We ran GGA-PBEsol on K$_{2}$O$_{2}$Pd in Cmc2$_{1}$ (remark: without LO-TO splitting) and found that its highest-frequency Γ mode without LO–TO splitting is 529 1/cm.

We ran r2SCAN+rVV10 on SSb$_{4}$Se$_{4}$Te in P2/m and found that its V/N is 27.6 Å³ per atom.